{"compound": "tetragonal CsAuCl3 perovskite", "method": "r2SCAN+rVV10", "bulk modulus [GPa]": 20}
{"compound": "alpha-ZnP2O6", "space_group": "C2/c", "method": "DFT (r2SCAN)", "number of 3d electrons per zinc atom in filled states": 10, "VBM-referenced center of mass of the occupied Zn 3d partial DOS [eV]": -3.25, "number of 3p electrons per phosphorus atom in filled states": 1.1, "VBM-referenced center of mass of the occupied P 3p partial DOS [eV]": -5.90, "number of 2p electrons per oxygen atom in filled states": 5.1, "VBM-referenced center of mass of the occupied O 2p partial DOS [eV]": -3.10}